Q: What does optB86b-vdW on r2SCAN geometries give for dissolved Os in WSi2 (space group I4/mmm) (rich limits set by the pure elements or spontaneous vacancies, ignoring other compounds) (remark: the same calculation in r2SCAN missed its lab check; may not be converged with the cell's size; this route is in doubt)?
A: The W-rich equilibrium activation enthalpy of diffusion via V_W, with its most stable site as the zero of energy is 9.17 eV and the activation energy for W-vacancy-mediated diffusion at equilibrium under Si-rich conditions, referenced to the most stable site is 8.24 eV.